Computed values

Crystal & Case & Method & Remark & Al-C distance in the transition state (breaking bond) [Å] & Magnitude of the transition state's imaginary frequency (rigid slab) [cm-1] & Net Bader charge on the adsorbate in the transition state [e] & Zero-point correction to the forward barrier [eV] \\
\hline
the reaction Al(CH3CH(CH2)CH3)3* → Al(CH3CH(CH2)CH3)2* + CH3CH(CH2)CH3* on Al-terminated θ-CuAl2(001) precovered with 2.7 (Cp) per nm² & 1.83 nm² cell & rev-vdW-DF2 & the barrier may be too high, as the path starts above the reactants' lowest state; a lower path, on which other bonds change too, may exist & 2.54 & 348 & 0.19 & -0.01 \\